Calculated properties

formula & symmetry & system & theory & remark & result \\
\hline
NiN4H6O4 & C2/m & at 6 GPa & HSE06+BSE & - & median ħω of optical transitions 7.866 eV \\
TlLaSeTe & R3m, No. 160 & - & DFT (r2SCAN) & - & bulk modulus B 32 GPa \\
α-KrF2 & I4/mmm & at 2 GPa & HSE06+D3 & - & atomic volume 17.3 Å3/atom \\
ZnRhMg5 & P4/mmm, No. 123 & - & r2SCAN+SOC & - & E_f -0.17 eV/atom \\
GaHf2N & R-3m, No. 166 & - & mBEEF & - & DOS within ~0.2 eV of EF 0.343 states/eV per atom; mean carrier speed at the Fermi energy 5.495 10⁵ m/s \\
Cu3Ag2Ru & P3m1, No. 156 & +1.2% biaxial strain in the (0001) plane & r2SCAN-L & doubtful & largest local magnetic moment (spin contribution) 0.928 Bohr magnetons \\
NiOF3 & C2/m, No. 12 & - & PBEsol+DMFT & - & largest paramagnetic-state d-shell local moment at long times 1.864 Bohr magnetons; largest equal-time local magnetic moment of any d shell 1.898 Bohr magnetons \\
CaYCu2Ga & Imm2 & - & DFT (LDA) & doubtful: it includes the strain energy of another functional's geometry & E_f -0.33 eV/atom \\